At the MACE-MPA-0+D3(BJ) (machine-learned potential) level, Ba2Ca2Zn2BiAs3 (space group Cm) shows a VRH shear modulus G of 21.77 GPa, a VRH-averaged elastic modulus E of 56.10 GPa, a maximum zone-centre phonon frequency ω_max of the modelled cell of 228.7 cm-1, a mixing enthalpy with respect to Cmc21 BaCaZnBi₂ and Cmc21 BaCaZnAs₂ of 39.77 meV/atom, a Poisson's ratio ν_H in the Hill approximation of 0.289 and a longitudinal acoustic velocity (polycrystalline average) of 3.646 km s⁻¹. At the PET-OMAD-S (machine-learned potential) level, In4AsP3 (space group Pm-3m) shows a VRH shear modulus G of 35.70 GPa, a VRH-averaged elastic modulus E of 92.71 GPa, a maximum zone-centre phonon frequency ω_max of the modelled cell of 244.7 cm-1, a mixing enthalpy with respect to Fm3̄m InP and Fm3̄m InAs of 11.26 meV/atom, a Poisson's ratio ν_H in the Hill approximation of 0.298 and a longitudinal acoustic velocity (polycrystalline average) of 4.468 km s⁻¹. According to DFT-PBEsol, NbSbP₂O₁₀ (space group P4mm) has a VRH shear modulus G of 78.08 GPa, a VRH-averaged elastic modulus E of 199.8 GPa, a maximum zone-centre phonon frequency ω_max of the modelled cell of 1148 cm-1, a Poisson's ratio ν_H in the Hill approximation of 0.279, a longitudinal acoustic velocity (polycrystalline average) of 7.597 km s⁻¹ and a S-wave velocity of the polycrystalline material of 4.204 km s⁻¹. According to PET-OMat-S (machine-learned potential), Pt₂Ti₂Mg (space group Immm) has a VRH shear modulus G of 41.04 GPa, a VRH-averaged elastic modulus E of 112.3 GPa, a Poisson's ratio ν_H in the Hill approximation of 0.369, a longitudinal acoustic velocity (polycrystalline average) of 4.456 km s⁻¹, a S-wave velocity of the polycrystalline material of 2.032 km s⁻¹ and a Debye temperature Θ_D from the average sound velocity of 264.9 K.